According to HSE06, SrCaAuSb (space group I4̄m2, tetragonal) has a calculated band gap E_g of 0.69 eV.